DFT results

Within WC, Ga5Sb3N6As2 (P3m1) (lattice fixed to that of Ga5Al3N6As2) is found to have a DOS within ~0.4 eV of EF of 0.181 states/eV per atom.

Ta4Ti4SiGe3 (Amm2) (+2.4% biaxial strain parallel to (100), zero out-of-plane strain) was studied in HSE06, where its DOS within ~0.4 eV of EF equals 0.439 states/eV per atom, its strain energy equals 24.72 meV per atom and its average in-plane normal stress (+ tensile, − compressive) equals 9.246 GPa.

Within r2SCAN, Ga2InTe2 (Cm) is found to have a DOS within ~0.4 eV of EF of 0.304 states/eV per atom, a highest zone-center phonon frequency of the computed cell of 147.3 cm^-1 and a formation energy referenced to the R-3m phases of In3Te2 and Ga3Te2 of 4.561 meV per atom.

Within SOGGA11, Zn4Pd4CaBa (Cmmm) is found to have a DOS within ~0.4 eV of EF of 0.397 states/eV per atom and a formation energy referenced to the I4/mmm phases of CaPd2Zn2 and BaPd2Zn2 of 8.815 meV per atom.

Within TM, SnW3Se4Te4 (Pmm2) is found to have a DOS within ~0.4 eV of EF of 0.289 states/eV per atom.

Within LDA, RhAl (P4/mmm) is found to have a DOS within ~0.4 eV of EF of 0.351 states/eV per atom and a highest zone-center phonon frequency of the computed cell of 341.4 cm^-1.

Zr4Ta4ZnAu3 (I4mm) was studied in r2SCAN+D3(BJ)-ATM, where its DOS within ~0.4 eV of EF equals 0.791 states/eV per atom.

CrCuSrAs2 (F222) was studied in r2SCAN, where its DOS within ~0.4 eV of EF equals 0.379 states/eV per atom, its spin polarization around the Fermi energy equals 90.56 %, its highest zone-center phonon frequency of the computed cell equals 259.5 cm^-1 and its maximum spin magnetic moment on a single atom equals 3.191 Bohr magnetons.

Within PBEsol, RuZn2Pd (Cmmm) is found to have a DOS within ~0.4 eV of EF of 0.809 states/eV per atom and a highest zone-center phonon frequency of the computed cell of 242.8 cm^-1.

NbTaVC3 (P-3m1) was studied in MS-B86bl, where its DOS within ~0.4 eV of EF equals 0.407 states/eV per atom.

Within PBEsol, TaNbGaB (Cm) is found to have a DOS within ~0.4 eV of EF of 0.343 states/eV per atom, a Hill shear modulus of 108.7 GPa, a polycrystalline Young's modulus (Hill) of 270.4 GPa, a highest zone-center phonon frequency of the computed cell of 719.8 cm^-1, a formation energy referenced to the R3m phases of Ta2GaB and Nb2GaB of -1.559 meV per atom and a ν_VRH of 0.244.

Within vdW-DF-C09, SrCaLa4C2Sn2 (I4/mmm) is found to have a DOS within ~0.4 eV of EF of 0.354 states/eV per atom.

Au2NiAg3In2 (C222) was studied in r2SCAN, where its DOS within ~0.4 eV of EF equals 0.385 states/eV per atom, its highest zone-center phonon frequency of the computed cell equals 176.8 cm^-1 and its formation energy referenced to the I-4m2 phases of AuAg2In and AuNi2In equals 35.18 meV per atom.

Ni8Pt2FeMn (C2/m) was studied in LDA, where its DOS within ~0.4 eV of EF equals 1.290 states/eV per atom, its spin polarization around the Fermi energy equals -32.89 % and its maximum spin magnetic moment on a single atom equals 3.152 Bohr magnetons.

Ga3Al2Bi4Sb (P1) was studied in r2SCAN+D4, where its DOS within ~0.4 eV of EF equals 0.040 states/eV per atom and its formation energy referenced to the C2 phases of Ga3Al2Sb5 and Ga3Al2Bi5 equals 4.039 meV per atom.

Within r2SCAN+SOC, Ta3C2Si (P63/mmc) is found to have a DOS within ~0.4 eV of EF of 0.432 states/eV per atom.

Within LDA, Ag2Au (C2/m) is found to have a DOS within ~0.4 eV of EF of 0.256 states/eV per atom.

WTaN2 (P31m) was studied in LDA (remark: doubtful), where its DOS within ~0.4 eV of EF equals 0.512 states/eV per atom.

CdZn3Sr2Ge2Si2 (C2) was studied in r2SCAN+SOC, where its DOS within ~0.4 eV of EF equals 0.188 states/eV per atom.

InGaNAs (Pmn21) was studied in optB88-vdW, where its DOS within ~0.4 eV of EF equals 0.030 states/eV per atom.

Within PBEsol, Zn5Pt (P2/m) is found to have a DOS within ~0.4 eV of EF of 0.251 states/eV per atom and a highest zone-center phonon frequency of the computed cell of 213.8 cm^-1.

Within BEEF-vdW, Ga2InAg3Pd3Pt3 (Cmm2) is found to have a DOS within ~0.4 eV of EF of 0.310 states/eV per atom and a formation energy referenced to the P4mm phases of PtPdAgGa and PtPdAgIn of 19.47 meV per atom.

Within LDA, inverse perovskite InLa3N is found to have a DOS within ~0.4 eV of EF of 0.559 states/eV per atom.

WB2 (Cmmm) was studied in vdW-DF-C09, where its DOS within ~0.4 eV of EF equals 0.445 states/eV per atom.

AgKN2S6 (R3m) was studied in rev-vdW-DF2 (remark: doubtful: it relaxed to a cell whose proportions differ from the given one's by over 8%), where its DOS within ~0.4 eV of EF equals 0.427 states/eV per atom.

Within vdW-DF-C09, Ir3Fe (P4/mmm) (+2.25% biaxial strain parallel to (001), zero out-of-plane strain) is found to have a DOS within ~0.4 eV of EF of 1.109 states/eV per atom and a maximum spin magnetic moment on a single atom of 2.510 Bohr magnetons.

Within HSEsol+SOC, Ir (Cmcm) is found to have a DOS within ~0.4 eV of EF of 0.916 states/eV per atom.

ZnPd2Ti (I4/mmm) was studied in PBEsol (remark: doubtful: it relaxed to a cell whose proportions differ from the given one's by over 8%), where its DOS within ~0.4 eV of EF equals 0.712 states/eV per atom.

Fe2AgAl3 (P4/mmm) was studied in PBEsol, where its DOS within ~0.4 eV of EF equals 0.794 states/eV per atom, its spin polarization around the Fermi energy equals -33.81 % and its maximum spin magnetic moment on a single atom equals 0.417 Bohr magnetons.

Within PBEsol+SOC, Re2Fe2TiSc (Imm2) is found to have a DOS within ~0.4 eV of EF of 1.020 states/eV per atom, a maximum spin magnetic moment on a single atom of 1.687 Bohr magnetons and a largest orbital moment magnitude on any atom of 0.062 Bohr magnetons.

Within AM05, Ir8MnTi (P4/m) is found to have a DOS within ~0.4 eV of EF of 0.814 states/eV per atom, a spin polarization around the Fermi energy of 8.21 % and a maximum spin magnetic moment on a single atom of 2.897 Bohr magnetons.

Pd10ZnHg (C2/m) was studied in vdW-DF2, where its DOS within ~0.4 eV of EF equals 1.397 states/eV per atom.